Q: What does DFT (PBEsol) give for LaY3O6 (R3)?
A: The calculated largest eigenvalue gap in the neighborhood of the Fermi level is 4.161 eV and the calculated HOMO-LUMO gap is 4.161 eV.

Task: estimate the r2SCAN meta-GGA result for a neutral Cu interstitial in Sr2Au3CuGa4 (C222) (30-atom cell).
Answer: electronic DOS in a window of about ±0.4 eV centered on the Fermi energy 0.385 states/eV per atom

Q: What does r2SCAN+SOC give for a (100)-oriented MgAgCu2 surface (I4/mmm) (5.8 Å slab) (remark: doubtful: the k-mesh, or the interpolation on it, may be too coarse)?
A: The workfunction is 4.1 eV.

Task: estimate the BEEF-vdW result for a Zr_Hf center in HfFe2Al (P4/mmm) (dopant: Zr, 25%).
Answer: electronic DOS in a window of about ±0.4 eV centered on the Fermi energy 1.044 states/eV per atom, spin polarization near the Fermi level -41.80 %, total spin magnetic moment of the cell 2.742 μB and largest atomic spin magnetic moment 0.429 μB

Task: estimate the DFT (PBEsol) result for the (100) surface of Mg2AgAlSe4 (I-42m) (11.9 Å film).
Answer: γ_surf 0.7 J m⁻²

Q: What does DFT-LDA give for Cu5NiSb2 (I4/mmm) (remark: doubtful: it includes the strain energy of another functional's geometry)?
A: The energy of mixing ΔE_mix (reference states: Ni3Sb and Cu3Sb, both in space group Pm-3m) is 4.794 meV/atom.

Task: estimate the r2SCAN meta-GGA result for CaCo2As2 (P4/nmm).
Answer: net spin moment 0.1 Bohr magnetons per atom

Q: What does r2SCANh give for a neutral Se_S center (site 1 of 5) in Mo4S5Se3 (P3m1) (36-atom supercell)?
A: The calculated largest eigenvalue gap in the neighborhood of the Fermi level is 0.657 eV and the calculated HOMO-LUMO gap is 0.657 eV.